Computed values

crystal, symmetry, case, method, electronic density of states near the Fermi level (within about 0.2 eV) [states/eV per atom], spin polarization near EF [%], maximum site-projected spin moment [Bohr magnetons]
Pd8Mn, I4/mmm, -0.5% biaxial strain in the (110) plane, HSE12, 0.372, -57.36, 4.473